Relaxed structures from a DFT study of these cases, among others:
- the reaction 1/2 H2(g) → H(surface) on initially bare wurtzite ZnO(10-10), after adsorbing 1.5 H per nm²
- the reaction H(g) → H(surface) on initially bare wurtzite ZnO(10-10), after adsorbing 1.5 H per nm²
- the removal of one surface atom as H2O(g) on initially bare wurtzite ZnO(10-10), after adsorbing 1.5 H per nm²
- the reaction 1/2 H2(g) → H(surface) on initially bare wurtzite ZnO(10-10), after adsorbing 4.5 H per nm²
- the reaction H(g) → H(surface) on initially bare wurtzite ZnO(10-10), after adsorbing 4.5 H per nm²
- the removal of one surface atom as H2O(g) on initially bare wurtzite ZnO(10-10), after adsorbing 4.5 H per nm²
- the reaction 1/2 H2(g) → H(surface) on initially bare wurtzite ZnO(10-10), after adsorbing 6.0 H per nm²
- the reaction H(g) → H(surface) on initially bare wurtzite ZnO(10-10), after adsorbing 6.0 H per nm²

They can include metastable forms and reference structures, such as a clean host or a free molecule. Learned potentials proposed many of the starting structures, and made any amorphous part.

The starting surface (64 O and 64 Zn atoms), relaxed in r2SCAN+rVV10 with the first 64 atoms held:
128
Lattice="12.9027 0 0 0 10.3924 0 0 0 29" pbc="T T F"
O 1.611 1.972 2
O 4.837 1.972 2
O 8.062 1.972 2
O 11.288 1.972 2
O 1.611 7.168 2
O 4.837 7.168 2
O 8.062 7.168 2
O 11.288 7.168 2
Zn 1.607 0.163 2.344
Zn 4.833 0.163 2.344
Zn 8.059 0.163 2.344
Zn 11.284 0.163 2.344
Zn 1.607 5.359 2.344
Zn 4.833 5.359 2.344
Zn 8.059 5.359 2.344
Zn 11.284 5.359 2.344
Zn 3.224 2.578 2.815
Zn 6.45 2.578 2.815
Zn 9.675 2.578 2.815
Zn 12.901 2.578 2.815
Zn 3.224 7.774 2.815
Zn 6.45 7.774 2.815
Zn 9.675 7.774 2.815
Zn 12.901 7.774 2.815
O 3.22 4.541 2.964
O 6.446 4.541 2.964
O 9.671 4.541 2.964
O 12.897 4.541 2.964
O 3.22 9.737 2.964
O 6.446 9.737 2.964
O 9.671 9.737 2.964
O 12.897 9.737 2.964
O 0.003 1.941 4.765
O 3.228 1.941 4.765
O 6.454 1.941 4.765
O 9.68 1.941 4.765
O 0.003 7.137 4.765
O 3.228 7.137 4.765
O 6.454 7.137 4.765
O 9.68 7.137 4.765
Zn -0.001 5.179 4.878
Zn 3.225 5.179 4.878
Zn 6.45 5.179 4.878
Zn 9.676 5.179 4.878
Zn -0.001 10.376 4.878
Zn 3.225 10.376 4.878
Zn 6.45 10.376 4.878
Zn 9.676 10.376 4.878
Zn 1.616 2.556 5.675
Zn 4.841 2.556 5.675
Zn 8.067 2.556 5.675
Zn 11.293 2.556 5.675
Zn 1.616 7.752 5.675
Zn 4.841 7.752 5.675
Zn 8.067 7.752 5.675
Zn 11.293 7.752 5.675
O 1.612 4.53 5.758
O 4.838 4.53 5.758
O 8.064 4.53 5.758
O 11.289 4.53 5.758
O 1.612 9.726 5.758
O 4.838 9.726 5.758
O 8.064 9.726 5.758
O 11.289 9.726 5.758
O 1.615 1.933 7.56
O 4.84 1.933 7.559
O 8.066 1.933 7.56
O 11.291 1.932 7.559
Zn 1.613 5.154 7.641
Zn 4.839 5.154 7.641
Zn 8.064 5.154 7.641
Zn 11.29 5.154 7.641
O 1.614 7.129 7.559
O 4.84 7.129 7.56
O 8.065 7.129 7.56
O 11.291 7.128 7.56
Zn 11.29 10.35 7.641
Zn 1.614 10.35 7.641
Zn 4.839 10.35 7.641
Zn 8.065 10.35 7.641
Zn 0.002 2.58 8.441
Zn 3.228 2.581 8.441
Zn 6.453 2.581 8.44
Zn 9.679 2.583 8.44
Zn 0.002 7.779 8.44
Zn 3.227 7.778 8.44
Zn 6.453 7.777 8.44
Zn 9.678 7.776 8.441
O 0 4.538 8.552
O 3.226 4.539 8.552
O 6.452 4.539 8.552
O 9.677 4.54 8.552
O 0.001 9.736 8.552
O 3.226 9.735 8.552
O 6.452 9.735 8.552
O 9.678 9.734 8.552
O 0.002 1.944 10.354
O 3.229 1.944 10.354
O 6.452 1.943 10.354
O 9.681 1.944 10.353
O 0.001 7.14 10.353
O 3.226 7.14 10.354
O 6.454 7.14 10.354
O 9.677 7.14 10.354
Zn 0.001 5.176 10.499
Zn 3.226 5.177 10.5
Zn 6.453 5.177 10.501
Zn 9.676 5.176 10.501
Zn 0.001 10.373 10.501
Zn 3.228 10.372 10.501
Zn 6.451 10.372 10.5
Zn 9.68 10.373 10.499
Zn 1.616 2.762 10.973
Zn 4.841 2.764 10.973
Zn 8.066 2.759 10.973
Zn 11.293 2.764 10.973
Zn 1.613 7.958 10.973
Zn 4.84 7.956 10.974
Zn 8.066 7.962 10.973
Zn 11.291 7.957 10.973
O 1.613 4.571 11.316
O 4.839 4.573 11.317
O 8.065 4.567 11.317
O 11.29 4.572 11.317
O 1.614 9.767 11.317
O 4.84 9.765 11.317
O 8.066 9.77 11.316
O 11.291 9.766 11.316

The surface at one coverage (2 H, 64 O and 64 Zn atoms), relaxed in r2SCAN+rVV10 with the first 64 atoms held:
130
Lattice="12.9027 0 0 0 10.3924 0 0 0 29" pbc="T T F"
O 1.611 1.972 2
O 4.837 1.972 2
O 8.062 1.972 2
O 11.288 1.972 2
O 1.611 7.168 2
O 4.837 7.168 2
O 8.062 7.168 2
O 11.288 7.168 2
Zn 1.607 0.163 2.344
Zn 4.833 0.163 2.344
Zn 8.059 0.163 2.344
Zn 11.284 0.163 2.344
Zn 1.607 5.359 2.344
Zn 4.833 5.359 2.344
Zn 8.059 5.359 2.344
Zn 11.284 5.359 2.344
Zn 3.224 2.578 2.815
Zn 6.45 2.578 2.815
Zn 9.675 2.578 2.815
Zn 12.901 2.578 2.815
Zn 3.224 7.774 2.815
Zn 6.45 7.774 2.815
Zn 9.675 7.774 2.815
Zn 12.901 7.774 2.815
O 3.22 4.541 2.964
O 6.446 4.541 2.964
O 9.671 4.541 2.964
O 12.897 4.541 2.964
O 3.22 9.737 2.964
O 6.446 9.737 2.964
O 9.671 9.737 2.964
O 12.897 9.737 2.964
O 0.003 1.941 4.765
O 3.228 1.941 4.765
O 6.454 1.941 4.765
O 9.68 1.941 4.765
O 0.003 7.137 4.765
O 3.228 7.137 4.765
O 6.454 7.137 4.765
O 9.68 7.137 4.765
Zn -0.001 5.179 4.878
Zn 3.225 5.179 4.878
Zn 6.45 5.179 4.878
Zn 9.676 5.179 4.878
Zn -0.001 10.376 4.878
Zn 3.225 10.376 4.878
Zn 6.45 10.376 4.878
Zn 9.676 10.376 4.878
Zn 1.616 2.556 5.675
Zn 4.841 2.556 5.675
Zn 8.067 2.556 5.675
Zn 11.293 2.556 5.675
Zn 1.616 7.752 5.675
Zn 4.841 7.752 5.675
Zn 8.067 7.752 5.675
Zn 11.293 7.752 5.675
O 1.612 4.53 5.758
O 4.838 4.53 5.758
O 8.064 4.53 5.758
O 11.289 4.53 5.758
O 1.612 9.726 5.758
O 4.838 9.726 5.758
O 8.064 9.726 5.758
O 11.289 9.726 5.758
O 11.291 1.926 7.542
O 1.595 1.948 7.571
O 4.84 1.94 7.57
O 8.085 1.948 7.571
Zn 1.622 5.146 7.633
Zn 4.839 5.146 7.65
Zn 8.056 5.146 7.633
Zn 11.29 5.166 7.618
O 1.615 7.121 7.559
O 4.84 7.123 7.56
O 8.065 7.121 7.559
O 11.291 7.136 7.562
Zn 1.613 10.367 7.638
Zn 4.839 10.355 7.641
Zn 8.065 10.367 7.638
Zn 11.29 10.351 7.64
Zn 0.008 7.788 8.43
Zn 3.228 7.775 8.441
Zn 6.453 7.775 8.441
Zn 9.672 7.789 8.43
Zn 3.215 2.576 8.453
Zn 6.465 2.577 8.453
Zn 9.719 2.56 8.493
Zn 12.865 2.56 8.493
O 9.688 4.535 8.531
O 12.892 4.535 8.531
O 0.004 9.738 8.547
O 3.224 9.734 8.545
O 6.454 9.734 8.545
O 9.674 9.739 8.547
O 3.223 4.537 8.563
O 6.455 4.538 8.563
O 0.002 7.109 10.345
O 9.679 7.109 10.345
O 3.213 1.948 10.371
O 6.468 1.948 10.371
O 9.746 1.984 10.378
O 12.837 1.983 10.377
Zn 0.074 5.147 10.403
Zn 9.604 5.148 10.403
O 3.219 7.127 10.355
O 6.462 7.127 10.355
Zn 0 0.02 10.492
Zn 9.678 0.02 10.492
Zn 3.221 5.159 10.519
Zn 6.457 5.159 10.519
Zn 3.226 10.372 10.495
Zn 6.452 10.373 10.495
Zn 11.292 7.962 10.919
Zn 1.572 2.72 11.008
Zn 4.841 2.747 10.982
Zn 8.109 2.72 11.008
Zn 4.841 7.942 10.965
Zn 1.606 7.961 10.961
Zn 8.075 7.962 10.961
O 1.605 4.546 11.338
O 8.073 4.546 11.338
O 4.839 4.56 11.324
O 11.29 4.562 11.277
O 1.605 9.768 11.296
O 4.839 9.754 11.298
O 8.073 9.769 11.296
O 11.29 9.755 11.272
Zn 11.292 2.389 11.586
H 11.291 4.765 12.22
H 11.297 2.288 13.118

The surface at one coverage (6 H, 64 O and 64 Zn atoms), relaxed in r2SCAN+rVV10 with the first 64 atoms held:
134
Lattice="12.9027 0 0 0 10.3924 0 0 0 29" pbc="T T F"
O 1.611 1.972 2
O 4.837 1.972 2
O 8.062 1.972 2
O 11.288 1.972 2
O 1.611 7.168 2
O 4.837 7.168 2
O 8.062 7.168 2
O 11.288 7.168 2
Zn 1.607 0.163 2.344
Zn 4.833 0.163 2.344
Zn 8.059 0.163 2.344
Zn 11.284 0.163 2.344
Zn 1.607 5.359 2.344
Zn 4.833 5.359 2.344
Zn 8.059 5.359 2.344
Zn 11.284 5.359 2.344
Zn 3.224 2.578 2.815
Zn 6.45 2.578 2.815
Zn 9.675 2.578 2.815
Zn 12.901 2.578 2.815
Zn 3.224 7.774 2.815
Zn 6.45 7.774 2.815
Zn 9.675 7.774 2.815
Zn 12.901 7.774 2.815
O 3.22 4.541 2.964
O 6.446 4.541 2.964
O 9.671 4.541 2.964
O 12.897 4.541 2.964
O 3.22 9.737 2.964
O 6.446 9.737 2.964
O 9.671 9.737 2.964
O 12.897 9.737 2.964
O 0.003 1.941 4.765
O 3.228 1.941 4.765
O 6.454 1.941 4.765
O 9.68 1.941 4.765
O 0.003 7.137 4.765
O 3.228 7.137 4.765
O 6.454 7.137 4.765
O 9.68 7.137 4.765
Zn -0.001 5.179 4.878
Zn 3.225 5.179 4.878
Zn 6.45 5.179 4.878
Zn 9.676 5.179 4.878
Zn -0.001 10.376 4.878
Zn 3.225 10.376 4.878
Zn 6.45 10.376 4.878
Zn 9.676 10.376 4.878
Zn 1.616 2.556 5.675
Zn 4.841 2.556 5.675
Zn 8.067 2.556 5.675
Zn 11.293 2.556 5.675
Zn 1.616 7.752 5.675
Zn 4.841 7.752 5.675
Zn 8.067 7.752 5.675
Zn 11.293 7.752 5.675
O 1.612 4.53 5.758
O 4.838 4.53 5.758
O 8.064 4.53 5.758
O 11.289 4.53 5.758
O 1.612 9.726 5.758
O 4.838 9.726 5.758
O 8.064 9.726 5.758
O 11.289 9.726 5.758
O 1.613 1.94 7.574
O 8.066 1.94 7.574
O 4.84 1.956 7.582
O 11.291 1.956 7.58
Zn 1.613 5.182 7.612
Zn 4.839 5.17 7.614
Zn 8.065 5.182 7.612
Zn 11.29 5.17 7.614
O 4.84 7.136 7.564
O 11.291 7.136 7.564
O 1.614 7.155 7.598
O 8.066 7.155 7.598
Zn 1.613 10.354 7.614
Zn 4.839 10.375 7.611
Zn 8.065 10.354 7.614
Zn 11.29 10.375 7.611
Zn 0.008 2.584 8.453
Zn 3.219 2.584 8.452
Zn 6.461 2.584 8.452
Zn 9.672 2.584 8.453
Zn 3.254 7.791 8.479
Zn 6.426 7.791 8.479
Zn 9.705 7.791 8.479
Zn 12.877 7.791 8.479
O 3.232 4.552 8.581
O 6.446 4.552 8.581
O 9.684 4.553 8.581
O 12.897 4.553 8.581
O 3.235 9.761 8.566
O 6.443 9.761 8.566
O 9.687 9.761 8.566
O 12.894 9.761 8.566
O 0.014 1.95 10.409
O 3.212 1.951 10.41
O 6.468 1.951 10.41
O 9.665 1.95 10.408
Zn 0.103 5.281 10.403
Zn 3.123 5.282 10.403
Zn 6.556 5.282 10.403
Zn 9.576 5.281 10.403
O 3.273 7.218 10.394
O 6.406 7.218 10.394
O 9.725 7.217 10.395
O 12.857 7.217 10.395
Zn 0.081 10.362 10.429
Zn 3.146 10.363 10.428
Zn 6.532 10.363 10.428
Zn 9.598 10.362 10.429
Zn 4.84 2.677 11.009
Zn 11.291 2.671 11.024
Zn 1.614 7.939 11.026
Zn 8.065 7.939 11.026
Zn 1.612 2.794 11.06
Zn 8.067 2.794 11.059
O 4.839 4.603 11.341
O 11.291 4.6 11.343
O 1.613 4.624 11.382
O 8.066 4.624 11.382
O 4.839 9.73 11.351
O 11.291 9.729 11.351
O 1.614 9.768 11.399
O 8.065 9.768 11.399
Zn 4.84 7.646 11.572
Zn 11.291 7.645 11.574
H 4.84 4.949 12.248
H 11.291 4.949 12.25
H 4.839 10.032 12.268
H 11.29 10.029 12.269
H 4.84 7.119 13.035
H 11.291 7.118 13.036

The surface at one coverage (6 H, 64 O and 64 Zn atoms), relaxed in r2SCAN+rVV10 with the first 64 atoms held:
134
Lattice="12.9027 0 0 0 10.3924 0 0 0 29" pbc="T T F"
O 1.611 1.972 2
O 4.837 1.972 2
O 8.062 1.972 2
O 11.288 1.972 2
O 1.611 7.168 2
O 4.837 7.168 2
O 8.062 7.168 2
O 11.288 7.168 2
Zn 1.607 0.163 2.344
Zn 4.833 0.163 2.344
Zn 8.059 0.163 2.344
Zn 11.284 0.163 2.344
Zn 1.607 5.359 2.344
Zn 4.833 5.359 2.344
Zn 8.059 5.359 2.344
Zn 11.284 5.359 2.344
Zn 3.224 2.578 2.815
Zn 6.45 2.578 2.815
Zn 9.675 2.578 2.815
Zn 12.901 2.578 2.815
Zn 3.224 7.774 2.815
Zn 6.45 7.774 2.815
Zn 9.675 7.774 2.815
Zn 12.901 7.774 2.815
O 3.22 4.541 2.964
O 6.446 4.541 2.964
O 9.671 4.541 2.964
O 12.897 4.541 2.964
O 3.22 9.737 2.964
O 6.446 9.737 2.964
O 9.671 9.737 2.964
O 12.897 9.737 2.964
O 0.003 1.941 4.765
O 3.228 1.941 4.765
O 6.454 1.941 4.765
O 9.68 1.941 4.765
O 0.003 7.137 4.765
O 3.228 7.137 4.765
O 6.454 7.137 4.765
O 9.68 7.137 4.765
Zn -0.001 5.179 4.878
Zn 3.225 5.179 4.878
Zn 6.45 5.179 4.878
Zn 9.676 5.179 4.878
Zn -0.001 10.376 4.878
Zn 3.225 10.376 4.878
Zn 6.45 10.376 4.878
Zn 9.676 10.376 4.878
Zn 1.616 2.556 5.675
Zn 4.841 2.556 5.675
Zn 8.067 2.556 5.675
Zn 11.293 2.556 5.675
Zn 1.616 7.752 5.675
Zn 4.841 7.752 5.675
Zn 8.067 7.752 5.675
Zn 11.293 7.752 5.675
O 1.612 4.53 5.758
O 4.838 4.53 5.758
O 8.064 4.53 5.758
O 11.289 4.53 5.758
O 1.612 9.726 5.758
O 4.838 9.726 5.758
O 8.064 9.726 5.758
O 11.289 9.726 5.758
O 11.291 7.128 7.543
O 4.84 1.929 7.55
O 11.291 1.944 7.551
O 1.613 1.958 7.58
O 8.067 1.958 7.58
Zn 1.609 5.154 7.627
Zn 4.839 5.165 7.625
Zn 8.069 5.154 7.627
Zn 11.29 5.165 7.62
O 1.593 7.13 7.568
O 4.84 7.139 7.571
O 8.087 7.13 7.568
Zn 4.839 10.349 7.647
Zn 1.615 10.376 7.629
Zn 8.063 10.376 7.629
Zn 11.29 10.373 7.613
Zn 3.209 7.783 8.439
Zn 6.471 7.783 8.439
Zn 3.256 2.555 8.499
Zn 6.424 2.555 8.499
Zn 9.702 2.572 8.492
Zn 12.88 2.572 8.493
O 3.232 4.535 8.538
O 6.447 4.535 8.538
O 9.689 4.542 8.546
O 12.892 4.542 8.546
Zn 9.714 7.77 8.484
Zn 12.868 7.77 8.484
O 3.215 9.737 8.547
O 6.463 9.737 8.547
O 9.69 9.738 8.531
O 12.891 9.738 8.531
Zn 0.05 0 10.4
Zn 9.629 0 10.4
O 3.271 1.97 10.386
O 6.409 1.97 10.386
O 9.728 1.956 10.372
O 12.854 1.956 10.373
Zn 3.146 5.135 10.419
Zn 6.533 5.135 10.419
Zn 0.052 5.175 10.422
Zn 9.627 5.175 10.421
O 3.209 7.103 10.36
O 6.471 7.103 10.359
O 9.733 7.133 10.359
O 12.849 7.133 10.359
Zn 3.216 0 10.5
Zn 6.463 0 10.5
Zn 4.84 7.937 10.918
Zn 1.609 2.683 11.005
Zn 8.07 2.683 11.005
Zn 1.573 7.924 10.967
Zn 8.106 7.924 10.967
O 1.594 4.521 11.325
O 8.085 4.521 11.325
O 11.291 4.465 11.32
O 4.839 4.557 11.276
O 1.595 9.743 11.289
O 4.839 9.737 11.256
O 8.084 9.742 11.289
O 11.291 9.66 11.295
Zn 4.84 2.369 11.572
Zn 11.291 2.412 11.568
Zn 11.291 7.61 11.554
H 4.84 4.73 12.225
H 11.291 4.88 12.197
H 11.291 10.072 12.175
H 11.291 1.783 12.983
H 11.291 6.994 12.975
H 4.839 2.288 13.107

The surface at one coverage (8 H, 64 O and 64 Zn atoms, net moment 0.5 μB), relaxed in r2SCAN+rVV10 with the first 64 atoms held:
136
Lattice="12.9027 0 0 0 10.3924 0 0 0 29" pbc="T T F"
O 1.611 1.972 2
O 4.837 1.972 2
O 8.062 1.972 2
O 11.288 1.972 2
O 1.611 7.168 2
O 4.837 7.168 2
O 8.062 7.168 2
O 11.288 7.168 2
Zn 1.607 0.163 2.344
Zn 4.833 0.163 2.344
Zn 8.059 0.163 2.344
Zn 11.284 0.163 2.344
Zn 1.607 5.359 2.344
Zn 4.833 5.359 2.344
Zn 8.059 5.359 2.344
Zn 11.284 5.359 2.344
Zn 3.224 2.578 2.815
Zn 6.45 2.578 2.815
Zn 9.675 2.578 2.815
Zn 12.901 2.578 2.815
Zn 3.224 7.774 2.815
Zn 6.45 7.774 2.815
Zn 9.675 7.774 2.815
Zn 12.901 7.774 2.815
O 3.22 4.541 2.964
O 6.446 4.541 2.964
O 9.671 4.541 2.964
O 12.897 4.541 2.964
O 3.22 9.737 2.964
O 6.446 9.737 2.964
O 9.671 9.737 2.964
O 12.897 9.737 2.964
O 0.003 1.941 4.765
O 3.228 1.941 4.765
O 6.454 1.941 4.765
O 9.68 1.941 4.765
O 0.003 7.137 4.765
O 3.228 7.137 4.765
O 6.454 7.137 4.765
O 9.68 7.137 4.765
Zn -0.001 5.179 4.878
Zn 3.225 5.179 4.878
Zn 6.45 5.179 4.878
Zn 9.676 5.179 4.878
Zn -0.001 10.376 4.878
Zn 3.225 10.376 4.878
Zn 6.45 10.376 4.878
Zn 9.676 10.376 4.878
Zn 1.616 2.556 5.675
Zn 4.841 2.556 5.675
Zn 8.067 2.556 5.675
Zn 11.293 2.556 5.675
Zn 1.616 7.752 5.675
Zn 4.841 7.752 5.675
Zn 8.067 7.752 5.675
Zn 11.293 7.752 5.675
O 1.612 4.53 5.758
O 4.838 4.53 5.758
O 8.064 4.53 5.758
O 11.289 4.53 5.758
O 1.612 9.726 5.758
O 4.838 9.726 5.758
O 8.064 9.726 5.758
O 11.289 9.726 5.758
O 4.837 1.943 7.566
O 11.292 1.936 7.565
O 1.618 1.966 7.594
O 8.064 1.954 7.595
Zn 1.611 5.176 7.614
Zn 4.852 5.183 7.606
Zn 8.068 5.178 7.618
Zn 11.278 5.176 7.611
O 4.847 7.15 7.565
O 11.278 7.144 7.559
O 1.625 7.153 7.59
O 8.06 7.154 7.594
Zn 1.616 10.39 7.596
Zn 4.845 10.369 7.603
Zn 8.066 10.369 7.616
Zn 11.281 10.363 7.607
Zn 3.254 2.603 8.478
Zn 6.43 2.588 8.49
Zn 9.702 2.582 8.492
Zn 12.876 2.592 8.477
O 12.892 4.556 8.549
Zn 3.256 7.772 8.483
Zn 6.435 7.778 8.507
Zn 9.693 7.769 8.506
Zn 12.879 7.768 8.456
O 3.241 4.57 8.552
O 6.445 4.559 8.559
O 9.682 4.551 8.563
O 0.013 9.746 8.553
O 9.685 9.746 8.562
O 3.22 9.75 8.561
O 6.439 9.754 8.558
Zn 12.867 0.044 10.344
Zn 6.527 0.015 10.411
Zn 9.586 0.009 10.415
Zn 3.282 0.052 10.351
O 3.25 1.983 10.389
O 6.393 1.973 10.391
O 9.723 1.966 10.394
O 12.891 1.975 10.392
Zn 0.015 5.206 10.403
Zn 3.202 5.227 10.401
Zn 6.526 5.211 10.42
Zn 9.614 5.192 10.43
O 3.306 7.208 10.403
O 6.401 7.172 10.408
O 9.707 7.156 10.416
O 12.837 7.184 10.37
Zn 8.06 2.718 10.984
Zn 1.616 2.811 10.954
Zn 1.608 7.724 11.029
Zn 8.059 7.918 11.033
O 4.843 4.502 11.333
O 8.061 4.546 11.334
O 11.287 4.458 11.335
O 1.615 4.636 11.3
O 1.627 9.726 11.343
O 4.837 9.716 11.346
O 11.293 9.749 11.349
O 8.053 9.758 11.344
Zn 11.279 7.684 11.518
Zn 11.285 2.418 11.573
Zn 4.844 2.455 11.571
Zn 4.874 7.644 11.605
H 11.295 4.847 12.224
H 4.842 4.904 12.215
H 4.871 10.161 12.208
H 11.267 10.194 12.214
H 1.609 9.973 12.277
H 4.76 1.81 12.986
H 11.364 1.792 12.996
H 4.809 7.105 13.056

The surface at one coverage (8 H, 64 O and 64 Zn atoms), relaxed in r2SCAN+rVV10 with the first 64 atoms held:
136
Lattice="12.9027 0 0 0 10.3924 0 0 0 29" pbc="T T F"
O 1.611 1.972 2
O 4.837 1.972 2
O 8.062 1.972 2
O 11.288 1.972 2
O 1.611 7.168 2
O 4.837 7.168 2
O 8.062 7.168 2
O 11.288 7.168 2
Zn 1.607 0.163 2.344
Zn 4.833 0.163 2.344
Zn 8.059 0.163 2.344
Zn 11.284 0.163 2.344
Zn 1.607 5.359 2.344
Zn 4.833 5.359 2.344
Zn 8.059 5.359 2.344
Zn 11.284 5.359 2.344
Zn 3.224 2.578 2.815
Zn 6.45 2.578 2.815
Zn 9.675 2.578 2.815
Zn 12.901 2.578 2.815
Zn 3.224 7.774 2.815
Zn 6.45 7.774 2.815
Zn 9.675 7.774 2.815
Zn 12.901 7.774 2.815
O 3.22 4.541 2.964
O 6.446 4.541 2.964
O 9.671 4.541 2.964
O 12.897 4.541 2.964
O 3.22 9.737 2.964
O 6.446 9.737 2.964
O 9.671 9.737 2.964
O 12.897 9.737 2.964
O 0.003 1.941 4.765
O 3.228 1.941 4.765
O 6.454 1.941 4.765
O 9.68 1.941 4.765
O 0.003 7.137 4.765
O 3.228 7.137 4.765
O 6.454 7.137 4.765
O 9.68 7.137 4.765
Zn -0.001 5.179 4.878
Zn 3.225 5.179 4.878
Zn 6.45 5.179 4.878
Zn 9.676 5.179 4.878
Zn -0.001 10.376 4.878
Zn 3.225 10.376 4.878
Zn 6.45 10.376 4.878
Zn 9.676 10.376 4.878
Zn 1.616 2.556 5.675
Zn 4.841 2.556 5.675
Zn 8.067 2.556 5.675
Zn 11.293 2.556 5.675
Zn 1.616 7.752 5.675
Zn 4.841 7.752 5.675
Zn 8.067 7.752 5.675
Zn 11.293 7.752 5.675
O 1.612 4.53 5.758
O 4.838 4.53 5.758
O 8.064 4.53 5.758
O 11.289 4.53 5.758
O 1.612 9.726 5.758
O 4.838 9.726 5.758
O 8.064 9.726 5.758
O 11.289 9.726 5.758
O 1.579 1.945 7.555
O 4.824 1.941 7.571
O 8.081 1.94 7.571
O 11.326 1.945 7.555
Zn 1.603 5.179 7.611
Zn 4.844 5.16 7.637
Zn 8.06 5.16 7.637
Zn 11.301 5.178 7.611
O 1.579 7.142 7.555
O 4.824 7.137 7.571
O 8.081 7.137 7.571
O 11.326 7.142 7.555
Zn 1.603 10.375 7.611
Zn 4.844 10.356 7.637
Zn 8.06 10.356 7.637
Zn 11.301 10.375 7.611
Zn 3.181 2.569 8.468
Zn 6.453 2.567 8.456
Zn 9.725 2.569 8.467
O 3.204 4.539 8.526
O 9.7 4.539 8.526
Zn 3.181 7.766 8.467
Zn 6.453 7.764 8.456
Zn 9.725 7.766 8.467
O 3.204 9.736 8.526
O 9.7 9.736 8.526
Zn 0.001 2.569 8.556
O 0.001 4.545 8.555
O 6.452 4.534 8.555
Zn 0.001 7.765 8.556
O 0.001 9.741 8.555
O 6.452 9.73 8.556
O 3.16 1.936 10.339
O 9.745 1.936 10.338
O 3.16 7.132 10.338
O 9.745 7.132 10.338
Zn 0.001 0.021 10.372
O 6.453 1.918 10.378
O 0.001 1.968 10.414
Zn 0.001 5.217 10.372
Zn 3.282 5.181 10.396
Zn 9.623 5.18 10.396
O 6.453 7.115 10.378
O 0.001 7.165 10.414
Zn 3.282 10.377 10.396
Zn 9.623 10.377 10.396
Zn 6.452 5.138 10.522
Zn 6.452 10.334 10.522
Zn 4.794 2.696 10.968
Zn 8.111 2.696 10.968
Zn 4.795 7.892 10.968
Zn 8.111 7.892 10.968
O 1.6 4.465 11.312
O 4.814 4.521 11.293
O 8.09 4.521 11.293
O 11.305 4.464 11.312
O 1.6 9.661 11.312
O 4.814 9.717 11.293
O 8.09 9.717 11.293
O 11.305 9.661 11.312
Zn 1.599 2.399 11.556
Zn 11.307 2.399 11.556
Zn 1.599 7.595 11.556
Zn 11.307 7.595 11.556
H 1.64 4.89 12.184
H 11.264 4.891 12.184
H 1.64 10.086 12.184
H 11.264 10.087 12.184
H 1.747 1.772 12.965
H 11.159 1.771 12.965
H 1.746 6.969 12.965
H 11.159 6.967 12.964
